First-principles data

bcc chromium(100) on top of cubic germanium telluride (100)
functional: r²SCAN+rVV10 with HSE06 band edges
remark: this method failed a lab check: a barrier's change between two metals on one substrate
electron Schottky barrier: 0.27 eV
hole Schottky barrier: 0.01 eV

film of α-FeSi2 on silicon(111), with interfacial Ga
functional: r²SCAN with HSE06 band edges
remark: this method failed its lab check
electron Schottky barrier: 0.71 eV
hole Schottky barrier: 0.41 eV

R-3m PdCoO2(01-12) on Fd-3m ZnGa2O4(110)
functional: r²SCAN+rVV10 with HSE06 band edges
remark: this method failed a lab check: a barrier's change between two metals on one substrate
electron Schottky barrier: 1.27 eV
hole Schottky barrier: 3.15 eV

Pnma CoB(001) on P21/c La2Si2O7(001)
functional: r²SCAN+rVV10 with HSE06 band edges
remark: this method failed a lab check: a barrier's change between two metals on one substrate
electron Schottky barrier: 3.11 eV
hole Schottky barrier: 3.84 eV

aluminum(110)–hafnium disulfide monolayer interface
functional: r²SCAN+rVV10 with HSE06 band edges
remark: this method failed a lab check: a barrier's change between two contacts, against spectra
electron Schottky barrier: 0.272 eV
hole Schottky barrier: 1.781 eV

tetragonal Ta2Ni(211) on top of cubic magnesium silicide (110)
functional: r²SCAN+rVV10 with HSE06 band edges
remark: this method failed a lab check: a barrier's change between two metals on one substrate
electron Schottky barrier: 0.26 eV
hole Schottky barrier: 0.28 eV

molybdenum(100)–indium monoselenide monolayer interface
functional: r²SCAN+rVV10 with HSE06 band edges
remark: the sheet didn't stay whole; this method failed a lab check: a barrier's change between two contacts, against spectra
electron Schottky barrier: 1.051 eV
hole Schottky barrier: 1.361 eV

rhenium(0001) coating on strontium fluoride (110)
functional: r²SCAN+rVV10 with HSE06 band edges
electron Schottky barrier: 3.69 eV

film of TiCr2 on indium arsenide (110)
functional: r²SCAN with HSE06 band edges
remark: this method failed its lab check
electron Schottky barrier: -0.54 eV
hole Schottky barrier: 0.79 eV

GdFeO3-type SRO(100) on top of silicon carbide (110) (F-43m)
functional: r²SCAN+rVV10 with HSE06 band edges
remark: this method failed a lab check: a barrier's change between two metals on one substrate
electron Schottky barrier: 1.00 eV
hole Schottky barrier: 1.22 eV

cubic LaRu2(110) on top of cubic ScPdSb(110)
functional: r²SCAN+rVV10 with HSE06 band edges
remark: this method failed a lab check: a barrier's change between two metals on one substrate
electron Schottky barrier: 0.43 eV
hole Schottky barrier: -0.03 eV

film of ScGa2 on silicon(001)
functional: r²SCAN with HSE06 band edges
remark: this method failed its lab check
electron Schottky barrier: 0.17 eV
hole Schottky barrier: 0.95 eV

film of ErZn12 on aluminum nitride (0001)
functional: r²SCAN with HSE06 band edges
remark: this method failed its lab check; 4f levels left out
electron Schottky barrier: 2.24 eV
hole Schottky barrier: 3.37 eV

YZn on GaN(000-1)
functional: r²SCAN with HSE06 band edges
remark: this method failed its lab check
electron Schottky barrier: 0.92 eV
hole Schottky barrier: 2.24 eV

a-Ti0.6Si0.4O2/molybdenum diselenide monolayer insulator-semiconductor interface
functional: r²SCAN with hybrid band edges
remark: a learned potential made the glass; this method failed its lab check
conduction band offset (Ti0.6Si0.4O2 relative to MoSe2): 0.652 eV
valence band offset (barrier for holes): 3.668 eV

Ni(111) on ZnWO4(010) (wolframite structure)
functional: r²SCAN+rVV10 with HSE06 band edges
electron Schottky barrier: 0.63 eV

Pmmn RuB2(110) on P-4m2 InGaSb2(100) [zincblende (110)]
functional: r²SCAN+rVV10 with HSE06 band edges
remark: this method failed a lab check: a barrier's change between two metals on one substrate
electron Schottky barrier: -0.15 eV
hole Schottky barrier: 0.26 eV

Fm-3m Co(100) on I-42d CuAlSe2(103)
functional: r²SCAN+rVV10 with HSE06 band edges
remark: this method failed a lab check: a barrier's change between two metals on one substrate
electron Schottky barrier: 1.08 eV
hole Schottky barrier: 1.23 eV

film of barium monosilicide on 6H-SiC(0001)
functional: r²SCAN with HSE06 band edges
remark: this method failed its lab check
electron Schottky barrier: 0.72 eV
hole Schottky barrier: 2.19 eV

film of trimolybdenum silicide on silicon(110), with interfacial B
functional: r²SCAN with HSE06 band edges
remark: this method failed its lab check
electron Schottky barrier: 0.53 eV
hole Schottky barrier: 0.59 eV

tetragonal titanium diantimonide (101) on top of skutterudite cobalt triantimonide (110)
functional: r²SCAN+rVV10 with HSE06 band edges
remark: this method failed a lab check: a barrier's change between two metals on one substrate
electron Schottky barrier: 0.68 eV
hole Schottky barrier: 0.12 eV

film of ScAu on 6H-SiC(000-1)
functional: r²SCAN with HSE06 band edges
remark: this method failed its lab check
electron Schottky barrier: 1.07 eV
hole Schottky barrier: 1.84 eV

CoGa3 on GaSb(001)
functional: r²SCAN with HSE06 band edges
remark: this method failed its lab check
electron Schottky barrier: 0.37 eV
hole Schottky barrier: 0.17 eV

ScAg on Si(110)
functional: r²SCAN with HSE06 band edges
remark: this method failed its lab check
electron Schottky barrier: 0.22 eV
hole Schottky barrier: 0.90 eV